rhombohedral Zn₂InGa₃O₈ (R3̄m, #166); LDA; theoretical VBM–CBM gap: 2.08 eV
MgIn3O (Pm-3m), on the lattice of MgY3O; HSE06 (remark: without LO-TO splitting); highest-frequency Γ mode without LO–TO splitting: 127 cm-1